DFT-r2SCAN predicts that La2CoZnN (P4/mmm) has a m(Co) of 1.57 Bohr magnetons, a m(Zn) of 0.05 Bohr magnetons and a m(N) of 0.16 Bohr magnetons.
r²SCAN+U predicts that CeAgP4O12 (P21/c) has a m(Ce) of 0.95 Bohr magnetons.
DFT-r2SCAN predicts that TiTa4Se8 (P63/mmc) has a m(Ti) of 0.78 Bohr magnetons.
DFT-r2SCAN predicts that V3Cr2Mn (P4/mmm) has a m(Cr) of 1.73 Bohr magnetons and a m(Mn) of 2.18 Bohr magnetons.
DFT-r2SCAN predicts that FeCo3 (P-1) has a m(Fe) of 2.96 Bohr magnetons.
r²SCAN+U predicts that RbSrUBr6 (P-31c) has a m(U) of 2.79 Bohr magnetons.
r²SCAN+rVV10 predicts that C16H14Br2CuN2O4 (C2/c) has a m(N) of 0.04 Bohr magnetons and a m(Cu) of 0.62 Bohr magnetons.
DFT-r2SCAN predicts that Li2CaNbF8 (I-4) has a m(Nb) of 0.56 Bohr magnetons.
DFT-r2SCAN predicts that Fe2NiAl (Immm) has a m(Fe) of 2.74 Bohr magnetons, a m(Ni) of 0.56 Bohr magnetons and a m(Al) of -0.09 Bohr magnetons.
DFT-r2SCAN gives FeIr2Al3 (P4/mmm) a m(Fe) of 0.13 Bohr magnetons.
DFT-r2SCAN predicts that La2TiCo16 (R3m) has a m(Ti) of -0.61 Bohr magnetons.
r²SCAN+rVV10 gives RaVSe3 (Cmc21) a m(V) of 1.12 Bohr magnetons.